CH2OH* → CHOH* + H* on Mo(111) by harmonic transition-state theory on rev-vdW-DF2 (remark: this method missed its lab check on barriers) -> lg(k_fwd/s⁻¹) at 200 °C 7.5, lg(k_fwd/s⁻¹) at 300 °C 8.5, lg(k_fwd/s⁻¹) at 400 °C 9.2, log10 of the reverse reaction rate per site in s⁻¹ at unit coverages and 300 °C 7.0
CH3C(CH3)O* → CH3C(CH2)O* + H* on Ru(0001) by harmonic transition-state theory on optB88-vdW//rev-vdW-DF2 (remark: the same calculation in rev-vdW-DF2 missed its lab check on barriers) -> lg(k_fwd/s⁻¹) at 200 °C 9.6, lg(k_fwd/s⁻¹) at 300 °C 10.2, lg(k_fwd/s⁻¹) at 400 °C 10.6, log10 of the reverse reaction rate per site in s⁻¹ at unit coverages and 300 °C 5.2, log10 of the reaction probability per gas-surface collision at 300 °C 0.0